DFT results

| crystal | space group | expt. | method | remark | result |
|---|---|---|---|---|---|
| hexagonal copper aluminum sulfide | No. 194 | CuAlS2 (chalcopyrite, I-42d): refractive index 2.4 | PBEsol+D3(BJ) | - | lowest ω_opt(Γ) (< 0 if imaginary) 11.28 cm-1; relative permittivity ε_r (electronic contribution, averaged over directions) 7.308; polarization-averaged long-wavelength refractive index 2.703 |
| ScAsS | P4/nmm | - | HSE06 hybrid DFT | doubtful | lowest ω_opt(Γ) (< 0 if imaginary) -314.7 cm-1 |